First-principles data

cubic ZnMo2O4 (zinc molybdenum oxide) (F-43m, no. 216), no spin | r2SCAN+U | E_form -1.6 eV/atom
tetragonal ReAlSi (rhenium aluminum silicide) (I4mm, no. 107) | HSE06 | E_form -0.6 eV/atom